First-principles data

When monoclinic Cu5Ga2S7 (space group #5) is calculated with r²SCAN, the density of states at the Fermi energy is 0.59 per eV per atom.
We ran r2SCAN+rVV10 on monoclinic La3ScS6 (space group #11) and found that its average Bader charge of La is 1.92 e, its average Bader charge of Sc is 1.90 e and its average Bader charge of S is -1.28 e.
We ran r²SCAN on orthorhombic CaPtGe2 (space group #63) and found that its interband part of Im ε(ω) at a photon energy of 0.5 eV is 46, its interband part of Im ε(ω) at a photon energy of 0.75 eV is 29, its interband part of Im ε(ω) at a photon energy of 1 eV is 22, its interband part of Im ε(ω) at a photon energy of 1.25 eV is 18, its interband part of Im ε(ω) at a photon energy of 1.5 eV is 12 and its interband part of Im ε(ω) at a photon energy of 2 eV is 9.0.
When monoclinic LaCoC (space group #14) is calculated with r²SCAN, the 5d-projected local density of states at the Fermi level per eV per lanthanum atom is 0.19, the 4f-projected local density of states at the Fermi level per eV per lanthanum atom is 0.030, the 3d-projected local density of states at the Fermi level per eV per cobalt atom is 0.26 and the 2p-projected local density of states at the Fermi level per eV per carbon atom is 0.067.
When rhombohedral CsRbAl2Br8 (space group #148) is calculated with r2SCAN+rVV10 shifted to the HSE06 gap, the refractive index perpendicular to the c axis at 589 nm is 1.73 and the index of refraction along c at a wavelength of 589 nm is 1.72.
When monoclinic Sc2HBr3 (space group #12) is calculated with r2SCAN+rVV10, the density of states at the Fermi energy is 0.26 per eV per atom.
We ran r2SCAN+rVV10 on hexagonal CsYSeS (space group #186) and found that its band center ε_3p − E_VBM of occupied S states is -1.69 eV.
When C18H18N4O4 (space group P-1) is calculated with r2SCAN+rVV10 shifted to the HSE06 gap, the long-wavelength refractive index is 1.85, the high-frequency dielectric constant is 3.44, the refractive index n (λ = 589 nm) is 1.94, the long-wavelength Δn is 0.587, the Δn at 589 nm is 0.728 and the reciprocal dispersive power is 12.